First-principles data

mBEEF predicts that Mg at the Sc position (14-fold site) in Sc3VRu4 intermetallic in P4/mmm, #123 (1 of 12 replaced) has a density of states within about 0.4 eV of the Fermi level of 0.556 states/eV per atom.